Pca2_1 ZrO2 (011) slab in vacuum (8 cation layers), polar axis ∥ c, biaxial strain ε = +1.5%, uncapped, P+ and P− faces as in the as-cut film; r2SCAN on r2SCAN+rVV10 geometries (remark: not checked against measurements); bulk energy difference ΔE (equally strained parent crystal minus unstrained monoclinic P21/c): 60.4 meV per cation
a free-standing (001) film of 6 cation layers cut from tetragonal (P42/nmc) HfO2, indexed on a 3.6 × 3.6 × 5.2 Å cell, at +3% biaxial strain, bare, held to its symmetry; r2SCAN on r2SCAN+rVV10 geometries (remark: not checked against measurements); bulk energy difference ΔE (equally strained parent crystal minus unstrained monoclinic P21/c): 243.6 meV per cation
a free-standing (010) film of 6 cation layers cut from antipolar orthorhombic (Pbca) Hf0.5Zr0.5O2, indexed on a 10.0 × 5.2 × 5.1 Å cell, Hf and Zr in alternate planes, at +3% biaxial strain, bare; r2SCAN+rVV10 (remark: not checked against measurements); bulk energy difference ΔE (equally strained parent crystal minus unstrained monoclinic P21/c): 99.4 meV per cation